According to DFT (r2SCAN), Si4W3 in I4/mmm has a ΔE for the lowest-energy site swap of two unlike atoms of 4.44 eV. At the DFT (r2SCAN) level, AsHSrZn in P4/nmm shows a ΔE for the lowest-energy site swap of two unlike atoms of 3.48 eV. At the r2SCAN+rVV10 level, CdPPrSe in P3m1 (elements: metals) shows a ΔE for the lowest-energy site swap of two unlike atoms of 1.83 eV. At the DFT (r2SCAN) level, La3Cu5 in Cmcm (elements: metals) (remark: another defect is cheaper) shows a ΔE for the lowest-energy site swap of two unlike atoms of 1.58 eV.